First-principles data

Calculations on a neutral Ti vacancy (site 1 of 2) in Ti2Co2Cu2GaAl in P-4m2 (32-atom cell) with GGA-PBEsol yield an average DOS within approximately ±0.4 eV of the Fermi level of 0.759 states/eV per atom. Calculations on the Cu-Al compound CuAl<sub>7</sub> in Fm-3m, #225 with r²SCAN (remark: doubtful: the k-mesh, or the interpolation on it, may be too coarse) yield an average DOS within approximately ±0.4 eV of the Fermi level of 0.322 states/eV per atom. Calculations on ZnCuS<sub>2</sub> (zinc copper sulfide) in P-4m2, #115 with r²SCAN (remark: doubtful: the average over energy may be far from the value at the Fermi level itself, and can even change the other way) yield an average DOS within approximately ±0.4 eV of the Fermi level of 0.580 states/eV per atom. With r²SCAN+SOC, we obtain for PtTe5 in Cmmm (remark: doubtful) an average DOS within approximately ±0.4 eV of the Fermi level of 0.296 states/eV per atom.